First-principles data

Within transition-state theory on ωB97M-V//r2SCAN+rVV10, the reaction Mo(CO)6 → Mo(CO)5* + CO at a full inhibitor layer of bis(dimethylamino)dimethylsilane (bound by SiMe2(NMe2)2 + H* → SiC4H12N* + C2H7N; 1.8 per nm²), less one molecule per cell, on amorphous Al2O3 surface with an OH density of 7.2 nm⁻² (1.11 nm² supercell, gas pressure 10 Pa) (remark: not checked against measurements; an unconfirmed saddle; one patch of a glass that a learned potential made; the slab has a lower form; with estimated vibrations) is found to have a log10 of the site-normalized net reaction rate in s⁻¹ at 150 °C, with competing channels neglected of -5.1, a log10 of the site-normalized net reaction rate in s⁻¹ at 250 °C, with competing channels neglected of -4.2 and a log10 of the site-normalized net reaction rate in s⁻¹ at 350 °C, with competing channels neglected of -3.6.

the complex of H with a Ge dangling bond (three Ge neighbors) in the vicinity of the Ge(001)/Al2O3 interface (interface 2 (lower Ge(001) face in contact with Al2O3), 0.5 Å into the Ge) was studied in r2SCAN (remark: one site in one model; this method missed its lab check), where its germanium-hydrogen bond length, charge state 0 equals 1.516 Å, its harmonic Ge–H stretching wavenumber in charge state 0 equals 2152 1/cm, its Ge-H stretch wavenumber with anharmonic correction, charge 0 equals 2073 1/cm, its harmonic vibrational frequency of the Ge-D stretch, charge 0 equals 1532 1/cm and its anharmonic Ge-D stretch wavenumber at charge state 0 equals 1493 1/cm.

Within ωB97M-V//r2SCAN+rVV10, the reaction Zr* + F* + C2H6(g) → Zr(C2H5)* + HF(g) at a top Zr atom (originally bonded to already come out onto the surface, 6.4 Å from its site, and has 6 F) on fluorinated (-111) facet of m-ZrO2 carrying 18.0 F per square nanometre (for a reconstructed variant of the surface, lateral cell area 1.33 nm²) (remark: not checked against measurements; includes a rearrangement of the surface; the surface has many rebuilt forms, and lower ones may exist; the surface is metastable, as it has a lower form) is found to have a ligand-uptake reaction energy of 2.26 eV.

dissociative ionization of gaseous Sn(GeH3)Cl3 by electron impact to give SnCl3 + GeH3⁺ + 2 e⁻ was studied in B2GP-PLYP-D3(BJ)//ωB97X-D3(BJ) (remark: not checked against measurements), where its thermodynamic threshold energy at 0 K equals 10.64 eV.

a neutral As atom interacting with a neutral La atom in vacuum (lowest state identified, atoms colliding head-on, vs. initial relative kinetic energy) was studied in scalar-relativistic Hartree-Fock (remark: not checked against measurements), where its r_min at 1000 eV equals 0.678 Å and its r_min at 3000 eV equals 0.477 Å.

Within B2GP-PLYP-D3(BJ)//ωB97X-D3(BJ), the gas-phase dissociative electron attachment e⁻ + IrCp(C2H4) → IrCp⁻ + C2H4 (remark: not checked against measurements) is found to have a thermodynamic threshold energy at 0 K of 1.99 eV.

Zr2PbC MAX phase (relaxed using the r2SCAN functional) was studied in LAK + Boltzmann transport with a constant mean free path (remark: the same calculation in r2SCAN missed its lab check; so anisotropic that a polycrystal's value can lie far from the mean), where its effective carrier density derived from the magnitude of the averaged Hall coefficient at 295 K equals 2.38 ×10²² cm⁻³ and its Hall mobility per nm of mean free path at 295 K equals 1.89 cm²/(V s).

Within transition-state theory on optB88-vdW//r2SCAN+rVV10, trichloro(cyclopentadienyl)hafnium adsorbed on clean Mo(110) surface (1.12 nm² surface unit cell) (remark: not checked against measurements; the adsorbed molecule has a nearly broken bond) is found to have a molecular desorption activation energy from the local Arrhenius slope at 250 °C of 2.73 eV, a log10 of the rate constant for non-dissociative desorption in s⁻¹ at 150 °C of -14.1, a log10 of the rate constant for non-dissociative desorption in s⁻¹ at 250 °C of -7.8, a log10 of the rate constant for non-dissociative desorption in s⁻¹ at 350 °C of -3.6 and a log10 of the rate constant for non-dissociative desorption in s⁻¹ at 450 °C of -0.6.

the gas-phase reaction Zr(OMe)4(NH3) → Zr(OMe)4 + NH3 was studied in a collision-limit estimate on CCSD(T)//PBE0-D3(BJ) (remark: not checked against measurements), where its upper limit of log10 k∞ (k∞ in s⁻¹) at 200 °C equals 10.3, its upper limit of log10 k∞ (k∞ in s⁻¹) at 300 °C equals 11.3 and its upper limit of log10 k∞ (k∞ in s⁻¹) at 400 °C equals 12.0.

the gas-phase dissociative electron attachment e⁻ + GeMe(OH)2 → GeMe(OH) + OH⁻ was studied in r2SCAN-D4//ωB97X-D3(BJ) (remark: not checked against measurements), where its thermodynamic threshold energy at 0 K equals 1.23 eV.

Within r2SCAN+rVV10, interstitial C at the coincidence interface of tetragonal MoSi2(110) with two sheets of graphene (one solute atom per 0.71 nm², matched at 4:13 surface cells, rotated by 13.9°, graphene strained by 2.1% and 1.8%) (remark: not checked against measurements; an idealized interface, with no sites tried inside the graphene; may not be fully relaxed) is found to have a free-surface segregation energy from an interstitial site in bulk MoSi2 (negative if bound) (solute on the graphene fracture surface) of 1.80 eV.

Within ωB97M-V//ωB97X-D3(BJ), the gas-phase dissociative electron attachment e⁻ + Mg(NH2)(OtBu) → Mg(OtBu)⁻ + NH2 (remark: not checked against measurements) is found to have a thermodynamic threshold energy at 0 K of 2.31 eV.

Within optB88-vdW//r2SCAN+rVV10, the reaction Ru(EtCp)(dmpd) → Ru(EtCp)* + dmpd* (Ru(EtCp)(dmpd) = (2,4-dimethylpentadienyl)(ethylcyclopentadienyl)ruthenium) at a full inhibitor layer of butanethiol (bound by BuSH → C4H9S* + ½ H2; 5.6 per nm²) on bare TiN(100) surface (1.78 nm² surface unit cell) (remark: not checked against measurements; a surface atom is drawn up, over an unknown barrier; its electronic state is in doubt; the inhibitors move aside, over an unknown barrier; the reference layer relaxed to a lower form; the top may be a constrained point on the way into the layer) is found to have a TS energy relative to separated reactants of 7.72 eV and a ΔETS = ETS(with inhibitor) − ETS(without inhibitor), best site on each surface of 7.73 eV.

Within optB88-vdW//r2SCAN+rVV10, the reaction Ge-H* + HfCl4 → Ge-HfCl3* + HCl on Si0.5Ge0.5(100)-2×1 surface with one hydrogen atom bonded to each end of every dimer (1.22 nm² surface unit cell) (remark: not checked against measurements; one random arrangement of the alloy) is found to have an energy of the adsorbed products relative to the separated reactants of 0.62 eV, a reaction energy including product desorption, relative to the separated reactants of 1.01 eV and a gaseous product desorption energy of 0.40 eV.

Within r2SCAN-D4//ωB97X-D3(BJ), the gas-phase ion-pair formation e⁻ + SiMe2(OSiMe3) → SiMe(OSiMe3)⁺ + CH3⁻ + e⁻ (remark: not checked against measurements) is found to have a thermodynamic threshold energy at 0 K of 9.81 eV.

Within LDA, perovskite SrTiO3 with 1 Ba for Sr in 4 formula units (stress-free, space group Pmm2, pseudocubic axes a ≤ b ≤ c) (remark: not checked against measurements; a lower form of the perovskite cell exists; its symmetry isn't settled) is found to have a unit-cell dimension a of 3.875 Å, a unit cell parameter b of 3.881 Å, a c of 3.881 Å, a volume per f.u. of 58.38 Å³ and an average inter-octahedral bond angle at the shared anions of 176.7 degrees.

Within r2SCAN+rVV10, the reaction [CHO2]* + HfCp(NMe2)3 → NMe2* + [CHO2]Hf(C5H5)(NMe2)2* (HfCp(NMe2)3 = (cyclopentadienyl)tris(dimethylamido)hafnium) at a full inhibitor layer of HCOOH (bound by HCOOH → CHO2* + ½ H2; 7.4 per nm²), less one molecule per cell, on clean W(110) surface (1.48 nm² surface unit cell) (remark: an unconfirmed saddle) is found to have a Hf–O distance between the reacting atoms in the transition state of 2.15 Å, a Hf–N distance between the reacting atoms in the transition state of 2.69 Å and a N–W distance between the reacting atoms in the transition state of 2.84 Å.

Within r2SCAN with semicore states, an O atom (bonded to 2 Ga and 1 Zn at 1.80 to 1.99 Å) in amorphous InGaZnO4 (cooled at 3 K/ps) (defect-free, quenched sample 4) (remark: such values missed their lab check; a learned potential made the glass) is found to have a ¹⁷O quadrupolar coupling constant C_Q of 5.21 MHz.

Within rev-vdW-DF2, the reaction Rh(acac)* + H* → Rh* + Hacac* on Rh(211) (Hacac: acetylacetone (enol), acac: acetylacetonate) (remark: this method puts whole depositions too far uphill) is found to have a reaction energy relative to isolated adsorbed species, without coadsorbate interactions of 0.27 eV.

Within r2SCAN ΔSCF on r2SCAN+rVV10 geometries, a Cl atom (bonded to Ti of the surface) of reacted SiCl4 (split into Cl3Si (on Si and Ti) and Cl (on Ti)) on pristine (001) facet of C54-type TiSi2 (surface coverage 0.64 nm⁻²) (remark: its lab check passed, but had no case like this; the thin slab distorts; the surface is metastable, as it has a lower form; other products may be lower) is found to have a Cl 2p3/2 binding energy (referenced to the Fermi level, calibrated to one measured line) of 198.07 eV.

An In atom (neighbours O at 2.13, 2.14, 2.18, 2.20, 2.20 and 2.26 Å; nearest metal Ga at 3.04 Å; 3.17 Å from the defect) at interstitial H (charge +1; as a hydroxyl; nearest metals Ga at 2.4 Å, In at 2.7 Å, Ga at 2.8 Å, In at 2.8 Å and In at 2.8 Å) in amorphous multicomponent oxide with In, Ga and Zn cations in a mole ratio of 4:2:3 was studied in LAK on r2SCAN geometries (remark: such values missed their lab check, which had only other elements; a learned potential made the glass; the sign means little, as η is near 1), where its ¹¹⁵In C_Q equals -39 MHz and its electric field gradient asymmetry parameter equals 0.96.

Within ωB97M-V//ωB97X-D3(BJ), gaseous WI3 (name: tungsten triiodide) is found to have a W 5d component of the MO hosting the attached electron after geometry relaxation of the anion of 62 %, an I 5p component of the MO hosting the attached electron after geometry relaxation of the anion of 32 % and an rms radius of the added electron's orbital at the anion equilibrium geometry of 2.1 Å.

the gas-phase dissociative ionization e⁻ + P(O)H2 → PH2 + O⁺ + 2 e⁻ was studied in PBE0-D3(BJ)//ωB97X-D3(BJ) (remark: not checked against measurements), where its thermodynamic threshold energy at 0 K equals 18.42 eV.

Within rev-vdW-DF2, the band of the Si-H stretch of SiH bonded to three Si (2 modes per cell) at the reacting site after the step Si-H* + Hf(NEtMe)4 → Si-Hf(NEtMe)3* + HNEtMe on H-saturated Si(100)-2×1 (two H per dimer, one on each Si) (1.2 nm² supercell) (remark: the product may have lower forms) is found to have a mean bond distance of the stretching bonds of 1.509 Å.